triuranium octoxide (No. 189), relaxed from P-62m by HSE06 (remark: doubtful: it includes the strain energy of another functional's geometry) => formation energy -3.40 eV/atom; vs experiment: U3O8 (alpha): formation enthalpy -3574.8 kJ/mol (298 K)
CoRh3Bi4S4 (R3) by LDA (remark: doubtful: it includes the strain energy of another functional's geometry) => formation energy -0.49 eV/atom
AuNiSn4 (No. 119) by WC (remark: doubtful: it includes the strain energy of another functional's geometry) => formation energy 0.04 eV/atom
CaPt5 (P6/mmm) by PET-OMat-S (machine-learned potential) => formation energy -0.54 eV/atom
B4P2NSb (No. 156) by PBEsol => formation energy 0.13 eV/atom
Cu4Al (No. 87) by r2SCAN => formation energy -0.16 eV/atom
TiTa2W8 (No. 12) by vdW-DF-cx (remark: doubtful: it includes the strain energy of another functional's geometry) => formation energy -0.08 eV/atom
LiAg2SbCl6 (R3) by WC => formation energy -1.04 eV/atom
Ag2PF8 (No. 12) by rev-vdW-DF2 => formation energy -1.94 eV/atom
Ti2Cu3Ni (Cmmm) by optB88-vdW (remark: doubtful: it includes the strain energy of another functional's geometry) => formation energy -0.03 eV/atom
C7H3F2As (No. 11) by r²SCAN+D4 => formation energy -0.14 eV/atom
Li2ZnBr2I2 (No. 1) by PET-MAD-S 1.6 (machine-learned potential) => formation energy -1.39 eV/atom